r2SCAN+rVV10 predicts that the (1 0 1) surface plane of LaCuOS (P4/nmm) has a surface energy of 0.98 J/m2. GGA-PBEsol predicts that the (2 0 1) surface plane of B20 CrSi (nonmagnetic calculation) has a surface energy of 2.64 J/m2. r²SCAN predicts that the (1 1 1) surface plane of AgSe₆Br₂ (P1̄) has a surface energy of 0.09 J/m2. r²SCAN predicts that the (2 1 1) surface plane of Ba₄UN₄ (C2) has a surface energy of 0.27 J/m2. r²SCAN gives the (101) surface of Cu4TeS3 (Pmn21) a surface energy of 0.42 J/m2. r2SCAN+rVV10 gives the (2 1 0) surface plane of MgIn₂S₄ (Fd3̄m) a surface energy of 0.72 J/m2. r²SCAN gives the (211) surface of ScRuZn2 (Fm-3m) a surface energy of 1.19 J/m2. GGA-PBEsol gives the (1 0 1) surface plane of RhAs (Pnma) a surface energy of 1.04 J/m2. r²SCAN gives the (1 0 1) surface plane of Mg₃Nb₂O₈ (I4₁/a) a surface energy of 1.15 J/m2. r2SCAN+rVV10 predicts that the (0 1 0) surface plane of SrPtIn₄ (Cmcm) has a surface energy of 0.98 J/m2. r²SCAN gives the (1 0 0) surface plane of ordered In₀.₇₅Ga₀.₂₅Te (I4̄2m) a surface energy of 0.17 J/m2. r²SCAN gives the (011̄8) surface plane of ordered Cd₀.₅Zn₀.₅Se₀.₅S₀.₅ (R3m) a surface energy of 0.45 J/m2. r²SCAN predicts that the (1 1 0) surface plane of NbV₂B₄ (Immm) has a surface energy of 3.02 J/m2. r²SCAN predicts that the (1 0 0) surface plane of Sc₁₂Co₆Al (Im3̄) has a surface energy of 1.50 J/m2. r²SCAN gives the (0 0 1) surface plane of BaNb₂O₆ (Pmma) (remark: perhaps lowered by a distortion) a surface energy of 0.84 J/m2. r2SCAN+rVV10 gives the (1 1 3̄) surface plane of Ca₂MgWO₆ (P2₁/c) a surface energy of 1.51 J/m2. r²SCAN gives the (11-20) surface of LiIrF6 (R-3) a surface energy of 0.20 J/m2. r2SCAN+rVV10 gives the (2 1 0) surface plane of LiCa₃Te₄ (Pm3̄m) a surface energy of 0.49 J/m2. r²SCAN gives the (2 2 1) surface plane of Ag₄(SO₄)Se (P2₁3) (remark: perhaps lowered by a distortion) a surface energy of 0.44 J/m2. r2SCAN+rVV10 gives the (1 0 0) surface plane of SrAl₄O₇ (C2/c) a surface energy of 1.78 J/m2. r2SCAN+rVV10 predicts that the (1 0 2) surface plane of ZrO₂ (P4₂/nmc) has a surface energy of 1.74 J/m2. When ZrO2 (tetragonal, P42/nmc) is measured, the mean surface energy is 0.9 J/m² (nanostructure, surface enthalpy, nanocrystalline samples, area from XRD crystallite size, oxide melt solution calorimetry). r²SCAN predicts that the (01-11) surface of Ba5Co5O14 (P-3m1) (remark: may be polar) has a surface energy of 0.91 J/m2. r²SCAN gives the (0 1 0) surface plane of HoTiFe₈Co₃ (Imm2) a surface energy of 2.23 J/m2. r2SCAN+rVV10 predicts that the (0 0 1) surface plane of Ho₃Ga₄ (Immm) has a surface energy of 1.08 J/m2. r²SCAN predicts that the (001) surface of Mn5Fe5Si6 (Amm2) has a surface energy of 2.02 J/m2. r²SCAN predicts that the (0 1 1) surface plane of RbLuZnSe₃ (Cmcm) has a surface energy of 0.41 J/m2. r²SCAN predicts that the (101̄0) surface plane of Ti₂SnN (P6₃/mmc) has a surface energy of 1.22 J/m2. r²SCAN predicts that the (0001) surface plane of Cs₃Nd(PO₄)₂ (P3̄m1) (remark: may be polar) has a surface energy of 0.68 J/m2. r²SCAN predicts that the (1 5 1) surface plane of Ho₂Pt₈B (Amm2) has a surface energy of 1.51 J/m2. r²SCAN predicts that the (1 0 0) surface plane of Nb₅Ir (Cmmm) has a surface energy of 2.50 J/m2. r²SCAN gives the (0 1 0) surface plane of Cu₂ZnGeTeS₃ (Cm) a surface energy of 0.50 J/m2. r2SCAN+rVV10 gives the (0001) surface of Sb2SeCl (R-3m) a surface energy of 0.14 J/m2.